DFT results

SnGe (space group P-3m1) by rVV10 → density of states within about 0.4 eV of the Fermi level 0.234 states/eV per atom
Ni10Pd2CoFeMn2 (space group I4/mmm) by DFT (PBE) → density of states within about 0.4 eV of the Fermi level 0.937 states/eV per atom, spin polarisation near the Fermi level -43.60 %, largest spin moment on one atom 3.444 μB
Pt2Si3 (space group P6_3/mmc), Pd-on-Pt substitution, 1 in 12 by DFT (PBE) → density of states within about 0.4 eV of the Fermi level 0.295 states/eV per atom
Zn2Mg (space group Cmcm) by DFT (PBEsol) → density of states within about 0.4 eV of the Fermi level 0.283 states/eV per atom, Drude plasma energy (mean over directions) 7.636 eV, resistivity times mean free path, ρλ (mean over directions) 10.22 10⁻¹⁶ Ω m²
PdHf2 (space group I4/mmm), Zr-on-Hf substitution, 5.56% Zr by DFT (r2SCAN) (remark: doubtful) → density of states within about 0.4 eV of the Fermi level 0.624 states/eV per atom
NiMo (space group P4/mmm), W-on-Mo substitution, under +1.6% of biaxial strain in the (001) plane, 6.25% W by DFT (PBEsol) → density of states within about 0.4 eV of the Fermi level 1.016 states/eV per atom
TiTaSi4 (space group F222) by DFT (PBEsol) → density of states within about 0.4 eV of the Fermi level 0.276 states/eV per atom
Al2CoRu (space group Fm-3m), Cu-on-Ru substitution, 1 in 8 by revPBE → density of states within about 0.4 eV of the Fermi level 0.439 states/eV per atom
AlLiSi (space group P4/nmm), Cd-on-Al substitution, 12.5% Cd by DFT (PBEsol) → density of states within about 0.4 eV of the Fermi level 0.197 states/eV per atom
SnGeSi (space group P3m1), neutral O in an interstitial position, 24-atom cell by DFT-LDA (remark: doubtful) → density of states within about 0.4 eV of the Fermi level 0.059 states/eV per atom
CdCu2 Laves phase (space group P6_3/mmc) by WC → density of states within about 0.4 eV of the Fermi level 0.358 states/eV per atom
Si6C5Sn (space group Pmm2) by DFT-LDA → density of states within about 0.4 eV of the Fermi level 0.107 states/eV per atom
Cu2SrAs2 (space group P-3m1) by SCAN → density of states within about 0.4 eV of the Fermi level 0.608 states/eV per atom
MoNbS2Se2 (space group P3m1), neutral S vacancy (next to 3 Mo), 24-atom cell by GFN1-xTB (tight binding) → density of states within about 0.4 eV of the Fermi level 0.615 states/eV per atom
Au5CuSn6 (space group R-3) by LDA+SOC → density of states within about 0.4 eV of the Fermi level 0.356 states/eV per atom
Al5N2P2As (space group R3m) by DFT (r2SCAN) → density of states within about 0.4 eV of the Fermi level 0.052 states/eV per atom
Sc2LuN3 (space group P-3m1), C-on-N substitution (next to 6 Sc), 8.33% C by DFT (PBE) (remark: doubtful) → density of states within about 0.4 eV of the Fermi level 0.157 states/eV per atom
Hf2Ti3CN4 (space group R3m), S substituting for N (site 1 of 4), 6.25% S by DFT (PBEsol) (remark: doubtful: the k-mesh, or the interpolation on it, may be too coarse) → density of states within about 0.4 eV of the Fermi level 0.330 states/eV per atom
Ti2ZrHf2N5 (space group C2/m) by DFT (PBEsol) → density of states within about 0.4 eV of the Fermi level 0.385 states/eV per atom
Nb2SC MAX phase by LAK → density of states within about 0.4 eV of the Fermi level 0.410 states/eV per atom
cubic perovskite SrTaO3 (space group Pm-3m), neutral Sr-on-Ta antisite, 40-atom cell by LAK (remark: doubtful) → density of states within about 0.4 eV of the Fermi level 0.209 states/eV per atom
NbSSe (space group P-6m2) by PBE+D3(BJ) (remark: doubtful) → density of states within about 0.4 eV of the Fermi level 0.702 states/eV per atom
Sn2SSeTe2 (space group P3m1), Sb substituting for Te (site 2 of 2), 1 in 8 by r²SCAN+rVV10 → density of states within about 0.4 eV of the Fermi level 0.416 states/eV per atom
RhSrBaO4 (space group I4mm) by DFT-LDA → density of states within about 0.4 eV of the Fermi level 0.542 states/eV per atom, spin polarisation near the Fermi level -6.22 %, largest spin moment on one atom 0.155 μB
Nb2AsP (space group Imm2), neutral Nb-site vacancy (next to 2 As and 4 P), 36-atom cell by r²SCAN+SOC → density of states within about 0.4 eV of the Fermi level 0.422 states/eV per atom
TiZrHf2N4 (space group P2/m), O-on-N substitution (next to 3 Hf, 2 Ti and 1 Zr), 25% O by WC → density of states within about 0.4 eV of the Fermi level 0.357 states/eV per atom
NiFeSi4 (space group R-3m), Cu-on-Fe substitution, 1 in 4 by DFT (PBE) → density of states within about 0.4 eV of the Fermi level 0.302 states/eV per atom
rock-salt hafnium nitride (space group Fm-3m), C-on-N substitution, 1 in 27 by DFT (r2SCAN) → density of states within about 0.4 eV of the Fermi level 0.262 states/eV per atom
tantalum nitride (space group P-62m) by DFT (PBE) → density of states within about 0.4 eV of the Fermi level 0.103 states/eV per atom
Nb4TaN5 (space group P-6m2), neutral Nb-site vacancy (site 1 of 2), 40-atom cell by rev-vdW-DF2 → density of states within about 0.4 eV of the Fermi level 0.235 states/eV per atom
Cu4SbAs (space group P4mm), neutral Cu-site vacancy (next to 1 As, 4 Cu and 4 Sb), 24-atom cell by AM05 → density of states within about 0.4 eV of the Fermi level 0.338 states/eV per atom
AlMnVC (space group P-6m2), Sn-on-Al substitution (next to 6 Al and 6 Mn), 25% Sn by rSCAN → density of states within about 0.4 eV of the Fermi level 0.486 states/eV per atom, spin polarisation near the Fermi level -20.22 %, net spin moment of the cell 10.76 μB, largest spin moment on one atom 2.621 μB